Simulation summary

With HSE06 hybrid DFT, we obtain for a substitutional Ta impurity at the Zn site (Ta_Zn) in ZnTe (space group P6422) (1 out of 12) an a of 4.264 Å, a unit-cell parameter c of 9.835 Å, a mean distance between the dopant and its 4 nearest neighbours of 2.880 Å and a relative variation of the volume per atom of -0.602 %. With HSE06 hybrid DFT, we obtain for Cs2K2CdP2 (space group R-3m) an a of 5.846 Å, a unit-cell parameter c of 29.32 Å, a theoretical density of 2.976 g cm⁻³, an avg. NN distance rNN of 3.056 Å and an average distance from P to the nearest atom of 2.403 Å. Calculations on a substitutional Co impurity at the vanadium site (Co_V) in A15 V3Pd (space group Pm-3n) (1 out of 24) with r2SCAN meta-GGA yield an a of 4.767 Å, a mean distance between the dopant and its 14 nearest neighbours of 2.752 Å and a relative variation of the volume per atom of -0.853 %. With r2SCAN meta-GGA, we obtain for a substitutional Mg impurity at the Li site (Mg_Li) in orthorhombic LiVPO5 (1 out of 4) an a of 7.170 Å, a b of 6.406 Å, a unit-cell parameter c of 7.275 Å, a mean distance between the dopant and its 6 nearest neighbours of 2.073 Å and a relative variation of the volume per atom of 0.410 %. With r2SCAN meta-GGA, we obtain for a substitutional N impurity at the O site (N_O) (site 2 of 4) in Ruddlesden–Popper Sr4Cr3O10 (doped with 10% nitrogen) (remark: not the ground state) an a of 3.839 Å, a unit-cell parameter c of 27.68 Å, a mean distance between the dopant and its 2 nearest neighbours of 1.831 Å and a relative variation of the volume per atom of 1.286 %. With r2SCAN meta-GGA, we obtain for a substitutional Pd impurity at the Si site (Pd_Si) in Cr3Si-type Mo3Si (doped with 12.5% palladium) an a of 4.896 Å, a mean distance between the dopant and its 12 nearest neighbours of 2.768 Å and a relative variation of the volume per atom of 0.654 %. Calculations on a substitutional O impurity at the N site (O_N) in Sc8ZrN6 (space group R-3) (doped with 5.56% oxygen) with r2SCAN meta-GGA yield an a of 5.574 Å, a unit-cell parameter c of 23.74 Å, a mean distance between the dopant and its 6 nearest neighbours of 2.267 Å and a relative variation of the volume per atom of -0.190 %. Calculations on ThPtAl (space group P31m) with r2SCAN meta-GGA yield an a of 7.303 Å and a unit-cell parameter c of 4.166 Å. Calculations on Ba2GaSi3 (space group Fmmm) with r2SCAN meta-GGA yield an a of 8.320 Å, a b of 10.31 Å and a unit-cell parameter c of 14.42 Å. With GGA-PBEsol, we obtain for a substitutional Sr impurity at the Ti site (Sr_Ti) in rhombohedral BaTiO3 (1 out of 7) an a of 5.754 Å, a unit-cell parameter c of 7.086 Å, a mean distance between the dopant and its 6 nearest neighbours of 2.319 Å and a relative variation of the volume per atom of 6.694 %. Calculations on a substitutional Sn impurity at the Al site (Sn_Al) in V2Ir3Al (space group P4/mmm) (1 out of 4) with r2SCAN meta-GGA yield an a of 2.801 Å, a unit-cell parameter c of 10.64 Å, a mean distance between the dopant and its 12 nearest neighbours of 2.725 Å and a relative variation of the volume per atom of 2.281 %. With r2SCAN meta-GGA, we obtain for rutile-type ZrO2 (space group P42/mnm) an a of 4.870 Å and a unit-cell parameter c of 3.260 Å. Calculations on a substitutional Mn impurity at the W site (Mn_W) in NbWMo6 (space group P4/mmm) (1 out of 4) with GGA-PBEsol yield an a of 4.439 Å, a unit-cell parameter c of 6.282 Å, a mean distance between the dopant and its 8 nearest neighbours of 2.696 Å and a relative variation of the volume per atom of -0.791 %. With r2SCAN meta-GGA, we obtain for a substitutional Ca impurity at the Ba site (Ca_Ba) in Ba2Sr2Zn (space group I4/mmm) (doped with 25% calcium) an a of 4.110 Å, a unit-cell parameter c of 27.38 Å, a mean distance between the dopant and its 13 nearest neighbours of 3.924 Å and a relative variation of the volume per atom of -5.362 %. With r2SCAN meta-GGA, we obtain for a substitutional Ga impurity at the Fe site (Ga_Fe) in YFe2O4 (space group P2/m) (1 out of 8) an a of 5.985 Å, a b of 3.493 Å, a unit-cell parameter c of 8.534 Å, a mean distance between the dopant and its 5 nearest neighbours of 1.947 Å and a relative variation of the volume per atom of 0.041 %. With r²SCAN+D3(BJ), we obtain for Rh substituting for Ta (site 1 of 2) in 4Hb-TaS2 (space group P63/mmc) (1 in 12) an a of 3.347 Å, a unit-cell parameter c of 23.73 Å, a mean distance between the dopant and its 6 nearest neighbours of 2.410 Å and a relative variation of the volume per atom of 0.077 %. Calculations on AmOCl (space group P4/nmm) with GGA-PBEsol yield an a of 3.946 Å and a unit-cell parameter c of 6.682 Å. Experimentally, AmOCl (P4/nmm) has a = 4 Å. With GGA-PBEsol, we obtain for SrGa6 (space group P4/nbm) an a of 6.038 Å, a unit-cell parameter c of 7.779 Å, a theoretical density of 5.926 g cm⁻³, an avg. NN distance rNN of 2.600 Å and a shortest interatomic distance of 2.463 Å. With r2SCAN meta-GGA, we obtain for a substitutional I impurity at the Cl site (I_Cl) (site 5 of 6) in FrBrCl3 (space group P1) (1 out of 18) an a of 5.712 Å, a b of 7.449 Å, a unit-cell parameter c of 9.535 Å, a mean distance between the dopant and its 2 nearest neighbours of 2.808 Å and a relative variation of the volume per atom of 2.250 %. With r2SCAN meta-GGA, we obtain for a substitutional vanadium impurity at the Ti site in Zr3Ti2Sb3 (space group P63/mcm) (1 out of 8) an a of 8.275 Å, a unit-cell parameter c of 5.571 Å, a mean distance between the dopant and its 8 nearest neighbours of 2.845 Å and a relative variation of the volume per atom of -0.547 %. With r2SCAN meta-GGA, we obtain for In3AlAs2Sb2 (space group Pmm2) an a of 4.396 Å, a b of 4.418 Å and a unit-cell parameter c of 12.44 Å. With r²SCAN+rVV10, we obtain for a substitutional S impurity at the Se site (S_Se) (next to 3 As) in Sn2As2Se5 (space group P-3m1) (1 out of 20) an a of 3.954 Å and a mean distance between the dopant and its 3 nearest neighbours of 2.511 Å. Calculations on Sc4Ir2PdZn (space group R-3m) with r2SCAN meta-GGA yield an a of 4.600 Å and a unit-cell parameter c of 22.57 Å. Calculations on a substitutional Ir impurity at the Si site (Ir_Si) in 1T-SiTe2 (1 out of 9) with r²SCAN+rVV10 yield an a of 3.796 Å, a unit-cell parameter c of 6.714 Å, a mean distance between the dopant and its 6 nearest neighbours of 2.653 Å and a relative variation of the volume per atom of -0.488 %.